4H-SiC in P63mc, B on Si's site next to S on C's site, 4H polytype, charge 0, spin 1/2, on the hexagonal site of C and the hexagonal site of Si, about Cs symmetry, nucleus: C with 4 Si at 1.84 to 1.89 Å, 1.84 Å from the atom with the most spin | DD-PBE0 on HSE06 geometries (remark: the cell is far too small for this state; sensitive to the k-mesh; rough, as it's sensitive to the k-mesh) | isotropic ¹³C hyperfine coupling constant: 38.2 MHz | axial component b of the carbon-13 hyperfine tensor (A∥ = a + 2b): -0.51 MHz